Computed values

Fr4CrTe4 in I-42m
functional: r²SCAN + spin-orbit coupling
orbital magnetic moment of chromium with spins along [110]: -0.014 Bohr magnetons
orbital magnetic moment of tellurium with spins along [110]: 0.013 Bohr magnetons
orbital magnetic moment of chromium with spins along [1 −1 0]: -0.014 Bohr magnetons
orbital magnetic moment of tellurium with spins along [1 −1 0]: 0.013 Bohr magnetons

Ba7SeS5 in Cmcm
functional: r²SCAN+rVV10
V/N: 34.4 Å3/atom

gallium germanium telluride/lead iodide van der Waals heterostructure
functional: HSE06 with a spin-orbit shift
calculated band gap E_g of PbI2: 2.450 eV
calculated band gap E_g of GaGeTe: 1.585 eV

Co4RhPt3 in C2/m
functional: r²SCAN + spin-orbit coupling
m_orb(Rh) for M ∥ [0.56 0 1]: 0.036 Bohr magnetons
m_orb(Rh) for M ∥ [−0.06 0 1]: 0.052 Bohr magnetons

pyrochlore Tm2Ti2O7, Nb(Ti), under the most favorable growth conditions for the defect
functional: r²SCAN with HSE06 band edges
remark: further charges may be stable
formation energy for E_F in the middle of the band gap: -0.61 eV

Ag5Au4Zn4 in I4/m, 197Au Mössbauer spectrum
functional: r2SCAN
quadrupolar splitting for Au: 0.43 mm/s
V_zz at the Au nucleus: 4.02 ×10²¹ V/m²
η of the EFG at Au: 0.21

ZnZrO3 in R-3c, holes
functional: HSE06 + spin-orbit coupling
S (600 K, doping 1e+18 cm⁻³): 792 μV K⁻¹
S (600 K, doping 1e+19 cm⁻³): 594 μV K⁻¹
S (600 K, doping 1e+20 cm⁻³): 397 μV K⁻¹
S (600 K, doping 1e+21 cm⁻³): 215 μV K⁻¹

Zr2Ru5Si3 in Cmc21
functional: r2SCAN
Young's modulus E: 234 GPa
universal anisotropy: 0.29

CaAu2Ga5 in C2/m, 197Au Mössbauer spectrum
functional: r2SCAN
quadrupolar splitting for Au: 1.27 mm/s
V_zz at the Au nucleus: 11.7 ×10²¹ V/m²
η of the EFG at Au: 0.37

amorphous Si0.51B0.35La0.14O1.755
functional: r²SCAN+U with HSE06's shift
remark: a learned potential made the glass
calculated optical band gap (Tauc): 6.789 eV
refractive index n at λ = 633 nm: 1.574

Ca2VPt3Si4 in P-4m2
functional: r2SCAN
remark: With all its spins parallel, the crystal lies 25 meV per spin above this order in r2SCAN, which is far less than in the model. So its spins don't follow the model, and none of these values can be relied on
T_N: 170 K
MFA critical temperature T_c: 339 K
Weiss constant θ: -162 K
magnon energy bandwidth: 129 meV

Sr2AuZn4Ga3 in P-4m2
functional: r2SCAN
V_zz at the Au nucleus: 12.3 ×10²¹ V/m²
η of the EFG at Au: 0.00

Ba3(AsO4)2 in R-3m, As vacancy
functional: r²SCAN with HSE06 band edges
N_unpaired (q = -4): 1

TaIrTe4 in Cm, 193Ir Mössbauer spectrum
functional: r²SCAN+rVV10
quadrupolar splitting for Ir: 2.10 mm/s
V_zz at the Ir nucleus: 13.4 ×10²¹ V/m²
η of the EFG at Ir: 0.27

ScZr2Co9 in R-3m
functional: r²SCAN + spin-orbit coupling
orbital moment of Sc for c-axis magnetisation: -0.032 Bohr magnetons
orbital moment of Zr for c-axis magnetisation: -0.027 Bohr magnetons
μ_orb of Sc (spins ∥ a): -0.018 Bohr magnetons
μ_orb of Zr (spins ∥ a): -0.023 Bohr magnetons

CdZn4O5 in I-4m2
functional: GW (G₀W₀@r²SCAN)
calculated minimum vertical gap between the valence and conduction bands: 2.24 eV
bandgap calculated with spin–orbit coupling (SOC): 2.22 eV
calculated min. direct gap (incl. SOC): 2.22 eV

Sr2IrPtSn4 in Amm2
functional: r2SCAN
V_zz at the Ir nucleus: -9.47 ×10²¹ V/m²
η of the EFG at Ir: 0.23
magnitude of the Ir quadrupole coupling constant: 187 MHz
maximum iridium nuclear quadrupole resonance (NQR) frequency: 94.3 MHz
V_zz at the Pt nucleus: -6.79 ×10²¹ V/m²
η of the EFG at Pt: 0.32

Ti5CoZn4 in P4/mmm
functional: r²SCAN + spin-orbit coupling
magneto-crystalline anisotropy energy density K_MCA: -0.11 MJ/m³

Y3PdPtAgIn3 in P-6
functional: r2SCAN
V_zz at the Pt nucleus: 37.9 ×10²¹ V/m²
η of the EFG at Pt: 0.00

SrIr3Ge2 in P6/mmm, 193Ir Mössbauer spectrum
functional: r2SCAN
quadrupolar splitting for Ir: 1.59 mm/s
V_zz at the Ir nucleus: 10.2 ×10²¹ V/m²
η of the EFG at Ir: 0.30

Heusler UAu2In, 197Au Mössbauer spectrum
functional: r2SCAN
quadrupolar splitting for Au: 0.03 mm/s

Sr6PN2 in R-3
functional: r²SCAN+rVV10
number of 3p electrons per phosphorus atom in filled states: 4.9
occupied P 3p band center relative to the valence band maximum: -1.86 eV
number of 2p electrons per nitrogen atom in filled states: 4.8
occupied N 2p band center relative to the valence band maximum: -1.89 eV

RbGd2F7 in Cmmm
functional: r²SCAN + spin-orbit coupling
orbital magnetic moment of gadolinium with spins along the b axis: 0.015 Bohr magnetons
μ_orb of Gd (spins ∥ a): 0.015 Bohr magnetons

C13H9NO4 in P-1
functional: r²SCAN+rVV10 shifted to the HSE06 gap
linear absorption coefficient (direct transitions, 589 nm): 28 per μm